We ran DFT-r2SCAN on a neutral V_S center in BaNbS3 (P6_3/mmc) (S-rich limit) and found that its formation energy is 2.40 eV.
We ran DFT-r2SCAN on a neutral V_Zn center in Mg2ZnS3 (Cc) (Zn-rich limit) and found that its formation energy is 4.98 eV.
When a neutral V_Se center in alpha-SnSe (Se-rich limit) is calculated with r2SCAN+rVV10, the formation energy is 2.47 eV.
When a neutral V_O center in LiInW2O8 (C2/c) (O-rich limit) is calculated with DFT-r2SCAN, the formation energy is 4.59 eV.
We ran DFT-HSE06 on a neutral V_O center in KSbTeO6 (P-31c) (O-rich limit) and found that its formation energy is 2.82 eV.
We ran DFT-r2SCAN on a neutral V_S center in ZnGa2S4 (P-42m) (S-rich limit) and found that its formation energy is 2.99 eV.
We ran DFT-r2SCAN on a neutral C vacancy in V3GeC (Cmcm) (C-rich) and found that its formation energy is 1.85 eV.
We ran r2SCAN+U on a neutral Vac_O center in GdVO3 (Pnma) (O-rich limit) and found that its formation energy is 6.34 eV.
When a neutral V_Ni center in NdNiGa2 (Cmmm) (Ni-rich limit) is calculated with DFT-r2SCAN, the formation energy is 1.48 eV.
We ran DFT-r2SCAN on a neutral V_Ca center in Ca2Pd4Ge3 (Cmce) (Ca-rich limit) and found that its formation energy is 2.72 eV.
When a neutral V_W center in Gd2W4O15 (P2_1/c) (W-rich limit) is calculated with DFT-r2SCAN, the formation energy is 11.80 eV.
We ran DFT-r2SCAN on a neutral V_Y center in Y2In (P6_3/mmc) (Y-rich limit) and found that its formation energy is 1.20 eV.